DFT results

## Ni2TiS4 (No. 12)
r2SCAN results
volumetric mass density: 4.32 g/cm3
E_hull (compound itself excluded from the hull): 33 meV/atom
cohesion energy: 4.57 eV/atom
N(EF): 0.09 per eV per atom

## LiGd2AsS2 (No. 71)
r2SCAN results
volumetric mass density: 5.43 g/cm3
E_hull (compound itself excluded from the hull): 48 meV/atom
cohesion energy: 4.98 eV/atom

## LuIrF6 (R-3)
r²SCAN+rVV10 results
volumetric mass density: 7.31 g/cm3
E_hull (compound itself excluded from the hull): 82 meV/atom
cohesion energy: 5.10 eV/atom

## EuFeO2 (No. 123)
r2SCAN results
volumetric mass density: 7.74 g/cm3
cohesion energy: 5.41 eV/atom
N(EF): 0.55 per eV per atom